Calculated properties

PBE0-D3(BJ)//ωB97X-D3(BJ) gives the gas-phase ion-pair formation e⁻ + YCl3(PMe3) → YCl2(PMe3)⁺ + Cl⁻ + e⁻ (remark: not checked against measurements) a minimum energy thermochemically required for the reaction at 0 K of 7.36 eV. PBEsol ΔSCF on r²SCAN+rVV10 geometries predicts that a C atom (in a molecule with no bond to the surface; bonded to H and 2 N; C-N 1.32 to 1.35 Å) of intact adsorbed 1,2,4-triazole on silicon (100) surface (2×1) whose dimers each carry one hydrogen atom and one OH group, with all the groups on the same side of the row (adsorption density 0.85 nm⁻²) (remark: the surface is metastable, as it has a lower form) has a C 1s BE (vs. E_vac of the adsorbate-free surface, one-point calibration to experiment) of 291.01 eV. transition-state theory on HSE06-D3(BJ)//r²SCAN+rVV10 with a CCSD(T) cluster correction gives the reaction O-GaEt2* + H2 → O-GaHEt* + C2H6 (co-reactant's ligand exchange; following O-H* + GaEt3 → O-GaEt2* + C2H6; the grafted Ga is bonded to one O and one OH of the surface) on α-cristobalite SiO2(101) with 4.9 single silanols per nm² (1.63 nm² cell) (remark: r2SCAN+rVV10 missed its lab check on barriers) a log10 of the gas-surface reaction rate per available site (s⁻¹) at a reactant partial pressure of 1 Torr and 100 °C of -22.3, a log10 of the gas-surface reaction rate per available site (s⁻¹) at a reactant partial pressure of 1 Torr and 200 °C of -16.6, a log10 of the gas-surface reaction rate per available site (s⁻¹) at a reactant partial pressure of 1 Torr and 300 °C of -12.9 and a log10 of the gas-surface reaction rate per available site (s⁻¹) at a reactant partial pressure of 1 Torr and 400 °C of -10.3. HSE06 on r²SCAN geometries predicts that an O atom (bonded to 1 Ga and 2 Zn; 1.96 Å from the defect) at an O vacancy (charge +2; the missing O was bonded to 2 Ga and 1 Zn; nearest metals Ga at 1.9 Å, Ga at 2.0 Å, Zn at 2.0 Å, Zn at 3.2 Å and Ga at 3.3 Å) in a-GaZnO (Ga:Zn = 2:1) (remark: such values missed their lab check; a learned potential made the glass; includes a lasting rearrangement of the glass) has a ¹⁷O quadrupolar coupling constant C_Q of 5.55 MHz. HSE06 at r²SCAN's lattice gives B on Mg's site next to Li on Mg's site in MgO (space group Fm-3m) (charge 0, Cs symmetry) an interatomic distance d_B–O from the defect B, averaged over 3 adjacent O atoms of 1.402 Å and an interatomic distance d_Li–O from the defect Li, averaged over 2 adjacent O atoms of 1.990 Å. rev-vdW-DF2 gives the reaction Ru(cymene)(tmm)* → Ru(cyclo[C(CH(CH3)2)CHCHC(CH2)CHCH])(tmm)* + H* on Ru(0001) precovered with 7.5 NH per nm² (1.59 nm² cell, cymene: p-cymene, tmm: trimethylenemethane) (remark: the layer has a lower arrangement that the search missed) a C-H separation at the saddle point for the dissociating bond of 1.41 Å, a transition-state imaginary-mode wavenumber with immobile slab atoms, sign dropped of 810 cm^-1, a total net Bader charge of the adsorbed species in the TS geometry of -0.27 e and a change in forward activation energy on including zero-point energy of -0.21 eV. ωB97X-D3(BJ) gives gaseous BH(tBu)2 (name: bis(tert-butyl)borane) a zero-point vibrational energy of 6.997 eV. DFT-HSE06 gives a Mg(i) center in Bi3SbTe6 (space group R-3m, #166) (ordered alloy) a d_NN(Mg–Te) at q = +2 of 2.92 Å. r²SCAN on HSE06 geometries gives a nearest-neighbor Ca(Ga)–Sc(Ga) pair in wurtzite gallium(III) nitride (space group P6_3mc, #186) (charge +1, spin 1, about Cs symmetry, nucleus: Sc with 4 N at 2.02 to 2.08 Å, part of the defect, 4.84 Å from the atom with the most spin) (remark: transition-metal guests' couplings missed their lab check) a Fermi contact hyperfine coupling of ⁴⁵Sc of -0.29 MHz and an axial ⁴⁵Sc HFC parameter b (A_∥ = A_iso + 2b) of -0.09 MHz. HSE06 at r²SCAN's lattice gives C on O's site next to Ta on Hf's site in HfZrO4 (space group Pc) (polar orthorhombic phase, Hf and Zr in alternate (001) planes, charge -3, at a 4-fold site of O, C1 symmetry) a length of the defect's C-Ta bond of 1.972 Å. r²SCAN+rVV10 gives a Bi(Se) center in MgZnSe2 (space group P-4m2, #115) (ordered alloy) (remark: the spin is unsure) a number of unpaired spins in charge state +3 of 0.0, a number of unpaired spins in charge state 0 of 1, a number of unpaired spins in charge state -1 of 0.0 and a m_loc(Bi), q = 0, PAW-sphere projection of 0.48 μ_B. r²SCAN+rVV10 predicts that the band of the wag of SiH2 bonded to C and Ge (mixed with the rock of CH3 bonded to Si; Si-C stretch of CH3 bonded to Si; one mode per cell) at the reacting site after the step SiH3CH3(g) → SiH2CH3* + H* (at two bonded surface atoms (bare Ge and bare Ge)) on otherwise H-covered Ge(110) (1.4 nm² cell) (remark: not checked against measurements; the product may have lower forms) has a per-cell infrared absorption intensity for light polarized normal to the surface of 7.0 km/mol. HISS gives interstitial O near the SiO2/Si0.75Ge0.25(001) interface, with the Si0.75Ge0.25 strained to Si (within amorphous SiO2, 2.4 Å off interface 1, attached to 2 Si in charge state q = 0, to 2 Si in charge state q = -2) (remark: one site in one model; the defect moves or rebonds away from this site; its depth differs with its charge; the same calculation in HSE06 missed its lab check) an E(0/-1) − E_V, with E_V of Si0.75Ge0.25 of 0.25 eV and an E(-1/-2) − E_V, with E_V of Si0.75Ge0.25 of 1.10 eV. DFT-HSE06 gives a nearest-neighbor C(O)–Y(Hf) pair in HfO2 (hafnium dioxide) (space group Pca2_1, #29) (lowest-energy structure taken separately for each charge) (remark: not checked against measurements) a formation energy relative to the unstrained crystal at -1.5% hydrostatic volume strain, charge -1, Fermi energy at the valence band edge of 225 meV, a formation energy relative to the unstrained crystal at +1.5% hydrostatic volume strain, charge -1, Fermi energy at the valence band edge of -211 meV, a change in defect formation energy at -2% biaxial strain in the (001) plane for charge state -1, with the Fermi level at the VBM of 165 meV, a change in defect formation energy at +2% biaxial strain in the (001) plane for charge state -1, with the Fermi level at the VBM of -150 meV, a ΔE^f (q = -1, E_F = E_v, σ ∥ [100], ε = -1%) of 67 meV and a ΔE^f (q = -1, E_F = E_v, σ ∥ [100], ε = +1%) of -61 meV. DFT-r2SCAN predicts that Cl on O's site next to Si on Zr's site in monoclinic ZrO2 (space group P21/c) (in its lowest form at each charge) (remark: not checked against measurements) has a lowest diagonal component of the elastic dipole tensor in its principal axes, for charge state +1 and a Fermi level at the valence band edge (positive if it swells the crystal) of -7.3 eV, an intermediate principal value of the elastic dipole tensor (positive = expansive) for charge state +1, Fermi level at the VBM of 0.1 eV and a largest elastic dipole eigenvalue at charge +1, Fermi energy at the valence-band maximum (positive if the lattice expands) of 16.2 eV. r²SCAN ΔSCF predicts that a Ga atom (neighbours O at 1.81, 1.86, 1.94 and 2.18 Å; H at 1.68 Å; nearest metal Ga at 2.95 Å; 1.68 Å from the defect) at an O vacancy holding two H (charge +2; as one H on metal and a hydroxyl; the missing O was bonded to 3 Ga; nearest metals Ga at 1.9 Å, Ga at 2.0 Å, Ga at 2.1 Å, Zn at 3.0 Å and Ga at 3.1 Å) in a-GaZnO (Ga:Zn = 5:1) (remark: not checked against measurements; a learned potential made the glass; without the cell's charged background, about 0.2 eV higher per unit of positive charge) has an E_B(Ga 2p) − ⟨E_B(Ga 2p, defect-free film)⟩ of 0.32 eV.